Computed values

ωB97M-V/SMD//B3LYP-D4 predicts that the first transition state in the aqueous cleavage of the Si-O bond of SiF3-OAl(OH)2(H2O) (a cluster model of a silicate of Al) by F⁻ (3 further explicit waters, etchant at 1 mol/L, associative path; at this point: Si-F forms) has a Si-O Wiberg bond order (bond to the leaving group) of 0.86, an intrinsic atomic orbital partial charge on the central silicon atom of 2.07 e, an IAO charge q(O) of the leaving atom of -1.07 e and a Wiberg index for the partially formed Si-F bond of 0.18. ωB97M-V/SMD//B3LYP-D4 predicts that the third transition state in the aqueous cleavage of the Si-O bond of Si(OSiH3)F2-OSiH3 (a cluster model of SiO2) by F⁻ (2 further explicit waters, etchant at 1 mol/L, associative path; at this point: 2 H transfers) has a Si-O Wiberg bond order (bond to the leaving group) of 0.44, an intrinsic atomic orbital partial charge on the central silicon atom of 1.92 e and an IAO charge q(O) of the leaving atom of -0.94 e. ωB97M-V/SMD//B3LYP-D4 predicts that TS2 (Si–O hydrolysis by H2O, SiO₂ model cluster Si(OSiH₃)F₂-OSiH₃, aqueous phase) (1 further explicit water, in pure water, associative path; at this point: 2 H transfers) has a Si-O Wiberg bond order (bond to the leaving group) of 0.56, an intrinsic atomic orbital partial charge on the central silicon atom of 1.97 e and an IAO charge q(O) of the leaving atom of -1.03 e. ωB97M-V/SMD//B3LYP-D4 predicts that transition state 2 for aqueous-phase rupture of the Si–O bond by H₂O with H₃PO₄ assistance in a Si(OH)₃-OSi(OH)₂F cluster representing SiO₂ (3 further explicit waters, etchant at 1 mol/L, associative path; at this point: Si-O breaks and 2 H transfers) has a Si-O Wiberg bond order (bond to the leaving group) of 0.38, an intrinsic atomic orbital partial charge on the central silicon atom of 1.88 e and an IAO charge q(O) of the leaving atom of -0.94 e. ωB97M-V/SMD//B3LYP-D4 predicts that the fourth first-order saddle point for rupture of the Si-O bond of the Si(OSiH₃)F₂-OSiH₃ cluster (a model of SiO₂) by OH⁻ in aqueous solution (6 further explicit waters, etchant at 1 mol/L, associative path; at this point: H transfer) has a Si-O Wiberg bond order (bond to the leaving group) of 0.53, an intrinsic atomic orbital partial charge on the central silicon atom of 1.87 e and an IAO charge q(O) of the leaving atom of -1.01 e. ωB97M-V/SMD//B3LYP-D4 gives the second transition state in the aqueous cleavage of the Si-O bond of Si(OSiH3)(OH)2-OH (a cluster model of SiO2) by HF with HCl (3 further explicit waters, etchant at 1 mol/L, its parts already together, associative path; at this point: Si-O breaks) a Si-O Wiberg bond order (bond to the leaving group) of 0.23, an intrinsic atomic orbital partial charge on the central silicon atom of 1.95 e and an IAO charge q(O) of the leaving atom of -0.72 e. ωB97M-V/SMD//B3LYP-D4 predicts that the first intermediate in the aqueous cleavage of the Si-O bond of SiF3-OSiH3 (a cluster model of SiO2) by acid hydrolysis with H3O⁺ (6 further explicit waters, etchant at 1 mol/L, associative path; at this point: adduct) has a Si-O Wiberg bond order (bond to the leaving group) of 0.68, an intrinsic atomic orbital partial charge on the central silicon atom of 2.03 e and an IAO charge q(O) of the leaving atom of -1.01 e. ωB97M-V/SMD//B3LYP-D4 gives the reaction intermediate for cleavage of the Si–O bond in Si(OSiH₃)F₂-OSiH₃ (SiO₂ cluster model) by H₃PO₄ in aqueous solution (1 further explicit water, etchant at 1 mol/L, associative path; at this point: adduct) a Si-O Wiberg bond order (bond to the leaving group) of 0.68, an intrinsic atomic orbital partial charge on the central silicon atom of 1.97 e and an IAO charge q(O) of the leaving atom of -1.00 e. ωB97M-V/SMD//B3LYP-D4 predicts that the first transition state in the aqueous cleavage of the Si-O bond of Si(OH)F2-OH by HF2⁻ with NH4⁺ (3 further explicit waters, etchant at 1 mol/L, its parts already together, associative path; at this point: Si-F forms and H transfer) has a Si-O Wiberg bond order (bond to the leaving group) of 0.79, an intrinsic atomic orbital partial charge on the central silicon atom of 2.01 e, an IAO charge q(O) of the leaving atom of -0.93 e and a Wiberg index for the partially formed Si-F bond of 0.19. ωB97M-V/SMD//B3LYP-D4 gives intermediate 2 for H₃O⁺-promoted hydrolysis of the Si–O bond of SiF₃–OSiH₃, a cluster model of SiO₂, in water (4 further explicit waters, etchant at 1 mol/L, associative path; at this point: adduct) a Si-O Wiberg bond order (bond to the leaving group) of 0.44, an intrinsic atomic orbital partial charge on the central silicon atom of 2.04 e and an IAO charge q(O) of the leaving atom of -0.87 e. ωB97M-V/SMD//B3LYP-D4 gives TS1 for OH⁻ cleavage of the Si-O bond in Si(CH₃)(OH)₂-OSiH₃, a cluster model of low-k organosilicate glass, in water (4 further explicit waters, etchant at 1 mol/L, associative path; at this point: Si-O forms) a Si-O Wiberg bond order (bond to the leaving group) of 0.63, an intrinsic atomic orbital partial charge on the central silicon atom of 1.78 e, an IAO charge q(O) of the leaving atom of -1.03 e and a Wiberg index for the partially formed Si-O bond of 0.22. ωB97M-V/SMD//B3LYP-D4 predicts that the second transition state in the aqueous cleavage of the Si-O bond of Si(OH)2-O in the ring Si(OH)2O(SiH2O)4 (a cluster model of SiO2) by H2F3⁻ (3 further explicit waters, etchant at 1 mol/L, associative path; at this point: Si-O breaks and 2 H transfers) has a Si-O Wiberg bond order (bond to the leaving group) of 0.37, an intrinsic atomic orbital partial charge on the central silicon atom of 1.91 e and an IAO charge q(O) of the leaving atom of -0.90 e. ωB97M-V/SMD//B3LYP-D4 gives the second transition state in the aqueous cleavage of the Si-O bond of Si(OH)2-O in the ring Si(OH)2O(SiH2O) (a cluster model of strained SiO2) by HO2⁻ (keeping its O-O bond) (3 further explicit waters, etchant at 1 mol/L, associative path; at this point: Si-O breaks) a Si-O Wiberg bond order (bond to the leaving group) of 0.29, an intrinsic atomic orbital partial charge on the central silicon atom of 1.86 e and an IAO charge q(O) of the leaving atom of -1.07 e. ωB97M-V/SMD//B3LYP-D4 predicts that the fifth transition state in the aqueous cleavage of the Si-O bond of Si(NH2)2(OH)-OSiH3 (a cluster model of silicon oxynitride) by two HF (3 further explicit waters, etchant at 1 mol/L, its parts already together, associative path; at this point: Si-O breaks) has a Si-O Wiberg bond order (bond to the leaving group) of 0.06, an intrinsic atomic orbital partial charge on the central silicon atom of 1.90 e and an IAO charge q(O) of the leaving atom of -0.92 e. ωB97M-V/SMD//B3LYP-D4 predicts that the first transition state in the aqueous cleavage of the Si-O bond of Si(OH)3-OPO(OH)2 (a cluster model of phosphosilicate glass) by F⁻ with NH4⁺ (3 further explicit waters, etchant at 1 mol/L, its parts already together, associative path; at this point: Si-F forms) has a Si-O Wiberg bond order (bond to the leaving group) of 0.64, an intrinsic atomic orbital partial charge on the central silicon atom of 1.93 e, an IAO charge q(O) of the leaving atom of -0.97 e and a Wiberg index for the partially formed Si-F bond of 0.21. ωB97M-V/SMD//B3LYP-D4 predicts that the second intermediate in the aqueous cleavage of the Si-O bond of Si(OH)3-OSO2OH (a cluster model of SiO2 in sulfuric acid) by H3PO4 with H3O⁺ (3 further explicit waters, etchant at 1 mol/L, its parts already together, associative path; at this point: adduct) has a Si-O Wiberg bond order (bond to the leaving group) of 0.39, an intrinsic atomic orbital partial charge on the central silicon atom of 1.89 e and an IAO charge q(O) of the leaving atom of -0.94 e.